Within ωB97M-V/SMD//B3LYP-D4, the aqueous GeH2(SiH3)-OH + F⁻ reaction (Ge–O cleavage, SiGe cluster model) (explicit solvation by 3 further H2O, 1 mol dm⁻³ etchant, by an associative mechanism) (remark: this method missed its lab check) is found to have an electronic energy of the intermediate relative to the separated reactants (adduct) of -25.6 kJ/mol and an electronic energy of the product complex relative to the separated reactants of 28.6 kJ/mol.